Calculated properties

* GaIn$_{2}$Te$_{3}$ (space group P-3m1): r2SCAN density of states within about 0.2 eV of the Fermi energy 0.388 states/eV per atom, Drude plasma energy ħω_p averaged over directions 5.165 eV, basal-plane Drude plasma energy ħω_p 5.180 eV, direction-averaged ρλ 16.44 10⁻¹⁶ Ω m², in-plane ρλ product 16.06 10⁻¹⁶ Ω m², ρ × λ parallel to the c axis 17.26 10⁻¹⁶ Ω m²
* Be4ZrTi (space group Immm), -0.5% biaxial strain in the (001) plane: SOGGA density of states within about 0.2 eV of the Fermi energy 0.537 states/eV per atom, energy relative to the unstrained structure 0.551 meV/atom, mean in-plane normal stress in the tension-positive convention -1.437 GPa
* Pt3SeS3Te2 (space group P3m1), -1.2% biaxial strain in the (0001) plane: LDA density of states within about 0.2 eV of the Fermi energy 0.317 states/eV per atom
* In$_{5}$AuSc (space group P4/mmm): BEEF-vdW density of states within about 0.2 eV of the Fermi energy 0.536 states/eV per atom
* CoPt$_{3}$Fe$_{2}$ (space group C2/m): HSE06 density of states within about 0.2 eV of the Fermi energy 0.261 states/eV per atom, spin polarization near the Fermi level -32.48 %, maximum local spin moment 3.653 Bohr magnetons
* GaRu$_{3}$NbTi (space group Amm2), +3% uniaxial strain along [001], other dimensions held: vdW-DF2 density of states within about 0.2 eV of the Fermi energy 0.247 states/eV per atom, energy relative to the unstrained structure 10.69 meV/atom, σ (uniaxial, tension positive) 7.631 GPa
* SnCoMn$_{2}$ (space group F-43m): SCAN density of states within about 0.2 eV of the Fermi energy 0.282 states/eV per atom, mean carrier speed at the Fermi energy 6.335 10⁵ m/s
* GaTi$_{4}$Ge (space group P4/mmm), on the lattice of V4GaGe: LDA density of states within about 0.2 eV of the Fermi energy 0.787 states/eV per atom